Relaxed structures from a DFT study of Zn on Al's site near the interface of amorphous Al2O3 on amorphous InGaZnO4

They can include metastable forms and reference structures, such as a clean host or a free molecule. Learned potentials proposed many of the starting structures, and made any amorphous part.

A periodic cell (Al103Ga40In40O316Zn41, charge -1), relaxed in HSE06:
540
Lattice="11 11 0 -11 11 0 0 0 25.6374" pbc="T T T"
O 7.563 9.425 0.218
O -3.428 9.479 0.23
O 0.259 9.913 0.229
O 0.253 20.902 0.236
Ga -2.682 3.726 0.258
Ga -2.702 14.753 0.296
In 2.564 3.937 0.482
Zn 6.771 11.166 0.496
In 2.605 14.913 0.48
Zn -4.096 11.239 0.645
Zn 3.652 11.466 0.558
O 5.683 7.125 0.656
O -5.304 7.209 0.651
Zn -7.463 11.544 0.663
Ga 5.695 16.298 1.038
O -2.014 5.302 1.094
In -0.064 6.116 1.148
In -7.42 7.501 1.059
In 3.55 7.491 1.065
In -1.602 9.069 1.062
O 5.802 14.197 1.121
Ga -5.334 16.274 1.093
O -2.023 16.323 1.067
In -0.038 17.123 1.145
O 1.395 18.705 1.118
In -1.607 20.065 1.052
O 1.343 7.705 1.153
O -5.148 14.222 1.18
O 3.812 5.366 1.318
O 3.84 16.382 1.273
O 3.323 9.763 1.537
O -1.92 2.671 1.609
Zn -0.023 2.882 1.625
O -7.658 9.811 1.581
O 3.081 13.149 1.587
O -7.933 13.203 1.639
O -1.923 13.684 1.611
Zn -0.015 13.876 1.604
O 0.394 0.947 1.735
O 0.402 11.954 1.725
Zn -9.536 9.639 1.818
Zn 1.455 9.642 1.819
O 0.913 4.463 2.198
O 5.694 11.265 2.181
O 0.917 15.457 2.181
O -5.183 11.286 2.325
O -1.364 7.53 2.538
O 8.833 10.507 2.531
O -2.186 10.565 2.493
Ga 5.781 13.063 2.498
O -1.338 18.512 2.522
Ga -5.187 13.104 2.575
O -4.624 5.551 2.841
Zn -2.561 5.767 2.926
O -4.62 16.553 2.881
Zn -2.559 16.786 2.92
O -6.712 7.693 3.069
O 4.294 7.691 3.073
Ga -0.617 11.289 3.085
Ga 10.387 11.275 3.097
In 4.287 9.876 3.395
Ga -8.151 13.01 3.435
Ga 2.849 12.984 3.382
Zn -2.187 2.828 3.5
O 0.412 9.718 3.496
In -6.721 9.867 3.456
Zn -2.148 13.853 3.518
O 0.431 20.705 3.498
O 1.067 6.707 3.738
O 1.078 17.697 3.706
O -3.833 13.046 3.825
O 7.137 12.964 3.753
O 4.605 13.633 3.85
Ga -0.253 7.968 3.949
O -6.396 13.661 3.887
Zn 5.006 15.636 3.944
Ga -0.242 18.957 3.947
Ga 1.358 4.863 3.97
Zn -6.005 15.672 4.002
Ga 1.37 15.851 3.953
In -3.618 10.898 4.127
O -8.081 11.338 4.134
O 2.914 11.318 4.094
In 7.429 10.877 4.152
O -1.72 4.505 4.269
Zn 2.887 7.113 4.272
In -4.989 7.306 4.267
In 6.018 7.331 4.288
O 6.042 9.394 4.348
O 1.672 13.979 4.349
O -1.712 15.548 4.263
Zn 2.89 18.1 4.269
O 1.652 2.993 4.377
O -4.963 9.365 4.39
O -0.896 1.435 4.499
O -0.876 12.452 4.487
O 3.229 16.161 4.548
O 3.211 5.174 4.582
O -3.118 6.885 5.01
Zn -9.374 10.163 5.035
Zn 1.631 10.166 5.025
O -3.113 17.912 5.04
O -8.016 8.813 5.133
O 2.984 8.819 5.139
O -2.26 10.07 5.513
Ga -5.303 13.392 5.512
Ga 5.701 13.367 5.471
O -4.834 15.194 5.549
O 6.18 15.165 5.499
O 8.761 10.056 5.553
Zn 0.109 2.954 5.662
O -0.385 8.109 5.745
Zn 0.142 13.937 5.661
O -0.36 19.092 5.742
O 0.844 4.895 5.889
O -4.443 11.857 5.935
O 6.608 11.872 5.948
O 0.868 15.885 5.868
In -2.772 4.991 5.952
In -2.762 16.01 5.957
O -5.937 6.825 6.12
O 5.064 6.84 6.127
In 2.805 15 6.338
In 2.777 4.019 6.376
In -1.223 11.53 6.491
In 9.785 11.533 6.518
In -2.36 8.218 6.559
O -6.868 13.311 6.592
O 4.147 13.292 6.57
In -2.324 19.217 6.604
Zn 0.27 6.535 6.711
O -10.163 10.726 6.73
O 0.83 10.727 6.719
Zn 0.295 17.518 6.706
In -7.117 8.286 6.935
In 3.871 8.291 6.939
O -1.255 13.59 7.042
O -1.27 2.595 7.051
Zn -8.263 11.93 7.115
Zn 2.746 11.923 7.112
O 1.482 2.524 7.191
O 1.502 13.52 7.179
O -6.843 10.383 7.3
O 4.169 10.388 7.302
Zn -5.374 5.388 7.384
O -1.619 6.301 7.365
Zn -5.371 16.39 7.387
O -1.587 17.29 7.376
O 1.726 7.686 7.617
O 1.742 18.68 7.612
In -4.627 10.816 7.673
In 6.383 10.818 7.681
O -3.582 4.431 7.787
O -3.944 8.81 7.808
O 7.064 8.813 7.824
O -3.56 15.435 7.795
Ga 0.82 9.302 7.916
Ga 0.827 20.291 7.916
O 3.982 4.489 8
O 3.985 15.475 7.978
O -2.561 11.421 8.152
O 8.446 11.419 8.179
In -2.904 13.558 8.513
In 8.083 13.559 8.515
Ga 4.415 13.712 8.548
Ga -6.587 13.717 8.561
O -0.862 20.041 8.636
O -0.863 9.065 8.659
O -4.913 12.895 8.657
O 6.082 12.886 8.661
In 0.24 3.022 8.813
In 0.254 14.013 8.803
Zn -2.45 5.515 9.009
O -6.796 8.322 9.032
O 4.199 8.326 9.034
Zn -2.425 16.504 9.02
O -7.66 12.162 9.114
O 3.337 12.166 9.114
Ga -7.111 10.216 9.19
Ga 3.893 10.22 9.192
O -5.089 6.107 9.279
O 5.908 6.111 9.279
O -9.022 9.763 9.349
O 1.981 9.767 9.346
O -0.03 1.095 9.554
O -1.564 3.798 9.638
Zn 2.249 7.593 9.582
In -4.701 8.135 9.644
O -0.024 12.091 9.55
O -1.546 14.786 9.64
Zn 2.255 18.585 9.578
In 6.295 8.136 9.65
O -5.295 10.382 9.786
O 5.7 10.386 9.798
O 1.656 3.905 10.023
In -1.625 10.927 9.986
In 9.367 10.945 10.021
O 1.663 14.898 10.018
Zn -9.325 11.512 10.136
Zn 1.675 11.506 10.148
Ga -1.012 18.905 10.143
O -2.677 7.063 10.226
Ga -1.015 7.911 10.153
O -2.67 18.053 10.227
Ga 4.695 5.3 10.377
O 0.479 6.925 10.402
O -6.495 14.443 10.374
O 4.512 14.439 10.366
Ga 4.705 16.294 10.384
O 0.486 17.924 10.402
Zn -4.852 12.237 10.554
Zn 6.13 12.247 10.567
O -2.901 12.503 10.593
O 8.081 12.518 10.602
O 3.215 6.436 10.777
O 3.222 17.429 10.771
Ga 2.86 3.035 11.196
Ga 2.865 14.025 11.189
O -1.253 9.379 11.315
O -1.252 20.371 11.306
In 1.178 5.327 11.615
In 1.186 16.322 11.611
In -1.809 2.859 11.743
O -8.821 12.423 11.714
O 2.182 12.418 11.721
In -1.796 13.845 11.746
O -7.619 9.368 11.859
O 3.378 9.373 11.871
O -5.555 5.94 12.037
O 5.442 5.942 12.033
Zn -3.453 6.285 11.981
Ga -6.776 7.525 11.986
Ga 4.222 7.529 11.993
O -5.108 8.491 11.954
O 5.89 8.496 11.962
Zn -3.458 17.275 11.98
O -5.744 12.223 12.235
O -0.051 3.685 12.278
O 5.248 12.229 12.256
O -0.043 14.688 12.276
O -2.883 4.532 12.402
Zn -6.011 10.339 12.415
Zn 4.987 10.342 12.427
O -2.878 15.522 12.399
O 2.838 4.272 12.525
O 2.847 15.267 12.514
O -0.876 1.081 12.773
O -0.861 12.094 12.803
Ga 0.944 1.272 13.057
Ga -1.2 8.95 13.115
Ga 0.962 12.271 13.08
Ga -1.208 19.939 13.108
O -2.701 7.773 13.214
O -2.709 18.767 13.212
Ga -8.716 9.115 13.345
O 0.549 8.288 13.436
Ga 2.293 9.121 13.365
Zn 4.352 15.906 13.448
O 0.541 19.28 13.434
Zn 4.351 4.916 13.451
O 3.283 7.366 13.536
O 3.271 18.364 13.523
O 0.569 5.624 13.643
Ga -5.062 13.047 13.691
Ga 5.931 13.048 13.716
O 0.593 16.619 13.65
Ga -4.314 8.448 13.763
Ga 6.683 8.45 13.772
O -3.212 13.187 13.776
O 7.783 13.19 13.774
O -9.464 10.755 13.92
O 1.546 10.759 13.95
O -5.123 14.848 14.019
O 5.879 14.853 14.031
Al 0.065 4.001 14.072
Al -3.243 4.067 14.065
O -4.757 10.197 14.072
O 6.238 10.198 14.088
Al 0.08 14.996 14.067
Al -3.239 15.062 14.063
O 1 2.522 14.347
O 1.043 13.54 14.353
O 9.49 9.948 14.59
O -1.495 9.952 14.603
Al 0.649 6.986 14.658
Al 0.644 17.983 14.663
O -1.56 3.804 14.844
In -1.69 12.082 14.798
In 9.309 12.082 14.78
O -1.546 14.804 14.837
O -3.52 5.594 15.036
O -3.523 16.587 15.039
O -7.894 9.237 15.12
O 3.107 9.232 15.137
O -5.25 7.621 15.219
O 5.751 7.617 15.232
Al -7.352 7.515 15.335
O 4.142 5.707 15.369
Al 3.65 7.516 15.36
O -5.681 12.465 15.376
O 5.326 12.471 15.408
O 4.138 16.709 15.357
O -0.795 7.251 15.613
O -0.804 18.247 15.614
O 1.982 6.77 15.739
Al -9.055 10.448 15.664
Al 1.955 10.441 15.697
Al -4.815 10.945 15.671
Al 6.184 10.944 15.692
O 1.98 17.778 15.75
O 3.079 3.412 15.841
Al -5.157 5.694 15.825
Al -5.155 16.698 15.838
O 3.093 14.414 15.865
Al -1.17 19.986 16.049
Al 1.408 2.533 16.094
O 0.666 4.271 16.076
Al 2.455 5.055 16.098
Al -2.362 6.512 16.068
Al -1.149 8.988 16.059
Al 1.432 13.527 16.108
O 0.683 15.275 16.099
Al 2.46 16.057 16.101
Al -2.372 17.508 16.076
O -3.175 11.319 16.217
O 7.836 11.329 16.211
O -8.756 12.009 16.321
O -2.797 8.274 16.369
O 8.189 8.272 16.367
O 0.471 9.682 16.418
O 2.269 12 16.353
Al -6.395 13.777 16.42
O 0.461 20.678 16.379
O -0.48 1.876 16.473
O -0.449 12.883 16.463
Al 4.604 13.769 16.467
Al -1.17 3.589 16.669
Al -1.158 14.585 16.658
O -5.474 9.766 16.789
O 5.521 9.765 16.802
O -5.234 15.11 16.785
O 5.76 15.117 16.795
Al -4.48 8.241 16.922
Al 6.504 8.238 16.93
O -2.059 5.156 17.189
O -2.906 13.803 17.209
O 8.088 13.83 17.242
O -2.058 16.143 17.182
O -4.325 6.416 17.347
O -7.037 7.678 17.292
O 3.973 7.676 17.324
O -4.314 17.41 17.362
Al -3.701 4.342 17.632
Al -3.689 15.31 17.62
O -8.278 10.175 17.703
Al -6.812 9.325 17.842
O 2.749 10.155 17.752
Al -3.097 12.159 17.77
Al 7.92 12.178 17.755
O 2.511 5.208 17.858
Al 4.225 9.313 17.92
O -6.704 12.951 17.933
O 2.525 16.229 17.868
O 4.281 12.961 17.989
O 1.53 2.587 18.067
Al 1.003 9.589 18.141
O 1.549 13.598 18.077
Al 0.981 20.594 18.091
Al 2.644 12.049 18.197
Al -8.367 12.071 18.152
Al 2.734 17.893 18.331
Al 2.742 6.868 18.364
O -0.687 3.519 18.504
O 1.358 7.922 18.522
O -0.677 14.526 18.493
O -0.783 9.123 18.625
O -4.515 11.555 18.642
O 6.484 11.593 18.591
Al -0.11 12.81 18.634
Al 1.156 15.317 18.644
O 1.372 18.955 18.554
O -0.797 20.1 18.572
Al -0.126 1.798 18.655
Al 1.158 4.311 18.665
O -4.267 8.523 18.701
O 6.708 8.538 18.708
O -1.674 11.828 18.75
O -10.146 11.215 18.84
O 0.879 11.249 18.828
O 9.299 11.803 18.788
O 0.12 5.744 18.917
O 0.122 16.751 18.909
Al -3.78 6.815 19.129
Al -3.783 17.841 19.133
Al -1.541 5.067 19.229
Al -1.55 16.051 19.213
O -3.514 4.8 19.327
O -2.045 6.863 19.3
Al -0.292 7.444 19.278
O -3.49 15.693 19.321
O -2.048 17.844 19.289
Al -0.299 18.441 19.271
Al -5.88 12.529 19.474
Al 5.109 12.551 19.533
O -6.46 9.368 19.626
O 4.641 9.51 19.681
Al 6.392 10.127 19.718
Al -1.532 10.33 19.671
Al 9.468 10.273 19.663
Al -4.632 9.986 19.787
O -7.663 11.905 19.883
O 3.452 17.775 19.944
O 3.413 6.705 19.957
O 3.374 11.838 19.953
O -5.051 6.445 20.322
O 1.885 15.266 20.346
O 1.879 4.229 20.361
O 6.121 6.388 20.415
O 5.953 13.946 20.4
O 0.438 1.927 20.453
O 7.978 9.929 20.477
O -3.026 10.183 20.499
O 0.448 12.953 20.45
O -5.003 13.811 20.46
Al -6.164 7.798 20.734
O 1.907 9.7 20.721
Al -10.056 11.213 20.724
Al 0.937 11.234 20.714
O -8.956 9.775 20.844
Al -4.795 15.63 20.795
Al 6.149 15.715 20.793
Al -7.26 10.491 20.94
O -5.439 11.369 20.875
O 5.85 11.529 20.9
O -1.235 15.734 20.949
O -1.233 4.732 20.954
O 0.077 7.473 21.011
Zn 4.926 7.736 20.964
Al 3.586 10.284 20.963
O 0.097 18.502 21.001
Al 2.95 5.474 21.067
O 10.391 10.419 21.115
O -0.613 10.473 21.118
Al 2.937 16.512 21.053
Al 1.283 3.006 21.491
O -4.816 8.811 21.454
Al 1.315 14.023 21.476
O 4.39 4.575 21.646
O 4.368 15.656 21.648
Al 0.052 5.786 21.813
Al 1.607 8.159 21.782
Al -4.396 12.674 21.816
Al 6.649 12.882 21.755
Al 0.045 16.804 21.806
Al 1.659 19.188 21.772
O -7.394 8.265 22.004
O 3.447 8.443 22.095
O 6.072 9.196 22.14
Al -3.418 9.636 22.129
O 1.81 17.305 22.15
O 1.813 6.279 22.161
Al 7.717 9.736 22.2
O 8.31 13.431 22.218
O -3.8 4.921 22.295
O -2.73 13.353 22.252
O -3.807 15.833 22.34
Al -2.11 4.236 22.429
Al -2.116 15.213 22.406
O 1.07 11.448 22.511
O -9.999 11.477 22.53
O -8.319 13.464 22.513
O 2.711 13.494 22.492
O 0.423 3.982 22.646
O 3.907 10.969 22.635
O 0.436 14.989 22.632
O -7.143 10.948 22.749
Al -0.389 10.268 22.878
Al -6.857 14.366 22.908
Al 4.154 14.427 22.9
Al -0.363 21.246 22.901
O -1.955 9.105 22.985
O -4.013 11.122 22.997
O -1.875 20.069 23.029
O -1.213 5.977 23.083
O 7.272 11.25 23.116
O -5.401 13.383 23.125
O 5.677 13.561 23.076
O -1.216 16.945 23.094
O 0.716 8.857 23.283
Al -8.539 11.862 23.311
Al 2.542 11.87 23.275
O 0.798 19.872 23.281
Al 5.471 10.582 23.425
O 5.029 6.532 23.532
O -5.955 6.487 23.617
Al -6.85 7.944 23.631
Al -4.41 5.787 23.721
Al -1.721 7.494 23.749
Al 4.081 7.966 23.661
Al -5.654 10.867 23.718
Al -4.454 16.771 23.704
Al 8.546 12.539 23.783
Al -1.736 18.45 23.79
Al -2.286 12.734 23.863
O -1.695 3.604 24.213
O -3.417 7.201 24.185
O -5.639 9.163 24.243
O 9.993 11.526 24.176
O -0.979 11.554 24.162
O -1.672 14.544 24.208
O -3.433 18.153 24.21
Al 0.075 3.914 24.336
Al 0.117 14.921 24.326
O 5.194 9.142 24.496
O -6.938 14.488 24.677
O 4.057 14.463 24.662
O 2.75 7.946 24.781
O 2.836 19.056 24.767
O 2.17 11.521 24.925
Al 1.002 8.377 25.02
O -8.874 11.522 24.962
O 5.217 11.763 24.981
Al 5.707 13.597 24.957
Al -5.28 13.669 25.012
Al 1.048 19.393 25.013
O -4.29 4.666 25.119
O -4.339 15.597 25.085
O 0.988 5.114 25.228
O -0.76 7.667 25.236
Al -4.453 8.236 25.189
Al 6.501 8.189 25.204
O -5.81 11.83 25.218
O -3.492 12.963 25.169
O 7.497 12.99 25.168
O 1.015 16.116 25.224
O -0.723 18.648 25.234
O 0.581 2.562 25.345
O 0.596 13.56 25.329
Al 0.413 0.74 25.493
Al 0.476 11.734 25.483
